- trigonal Se (P3221): PBE+D3(BJ) total-energy difference E − E_P3121 -0.01 meV atom⁻¹
- TiO$_{2}$ (titania) (P3$_{2}$21, trigonal): PBEsol+U total-energy difference E − E_P3121 0.00 meV atom⁻¹